Calculated properties

- HfTe2, neutral Te-on-Hf antisite in a sheet, 36-atom cell: PBEsol electron work function 4.66 eV
- trigonal Ta3WC2 in P3m1, no. 156, Nb dopant on a Ta site (Nb_Ta) (site 2 of 3), 1 out of 12: PBEsol unit cell dimension a 3.088 Å, cell length c 9.661 Å, average distance from the impurity site to the 3 nearest atoms 2.172 Å, relative change in mean atomic volume 0.069 %
- monoclinic InAlS3 in Cm, no. 8, 2D sheet, 1 ML: PBE+D3(BJ) (remark: doubtful) IP 6.50 eV
- rhombohedral ScInN2 in R-3m, no. 166, (10-10) surface, 3.8 Å thick layer: LDA IP 4.54 eV
- tetragonal CaPd2Si2 in I4/mmm, no. 139: PBEsol V/N 17.1 Å3/atom
- Bi6Se2STe6, 2D sheet: revPBE+D3(BJ) IP 5.30 eV
- TiSiC2 in P63mc, (11-20) surface, 8.0 Å film: PET-OMAD-S (machine-learned potential) γ_surf 1.91 J m⁻²
- monoclinic Ge2SiN4 in Pm, no. 6, neutral vacancy on the N sublattice (V_N) (site 8 of 8), 42-atom supercell, elemental reference states: SevenNet-0 (machine-learned potential) formation energy E_f 4.16 eV
- tetragonal CuVOTe in P4/nmm, no. 129: PBEsol density of states within about 0.2 eV of the Fermi energy 0.514 states/eV per atom, spin polarization around the Fermi energy 74.85 %, maximum atom-resolved spin moment 1.998 Bohr magnetons
- Bi, thin film exposing the (0001) face, about 8 Å thick, with antimony in place of the outermost bismuth: r²SCAN (remark: doubtful) electron work function 4.83 eV
- hexagonal ScCu2N2I in P-6m2, no. 187, (11-20) surface, 6.5 Å thick layer: PBEsol density of states within about 0.2 eV of the Fermi energy 0.633 states/eV per atom
- WO3 in P-421m, N substituting for O (next to 1 W), 4.17% N: r²SCAN net spin magnetic moment per cell 1 Bohr magnetons, maximum atom-resolved spin moment 0.522 Bohr magnetons
- orthorhombic In3GaSbBi3 in Pmm2, no. 25: rev-vdW-DF2 formation energy per atom 0.01 eV per atom
- Lu in P63/mmc, (0001) surface, 5.5 Å film: PBE electron work function 3.24 eV; vs observed: Lu (P63/mmc): work function 3.15 eV
- triclinic In6AlGaP8 in P1, no. 1: WC harmonic mean of the directional hole effective masses 0.162 m₀
- Bi2Sb2SeTe5 in Cm, neutral Se-on-Bi antisite (site 2 of 2), 30-atom cell: r²SCAN+D3(BJ) average outward breathing displacement of the defect's nearest neighbours -0.088 Å, largest displacement of a host atom 0.272 Å